DFT results

Crystal & Space group & Functional & Average partial charge on tungsten by Bader partitioning [e] & Average partial charge on phosphorus by Bader partitioning [e] & Average partial charge on oxygen by Bader partitioning [e] \\
\hline
WP2O7 & Pa-3 & r2SCAN+U & 2.74 & 3.95 & -1.52 \\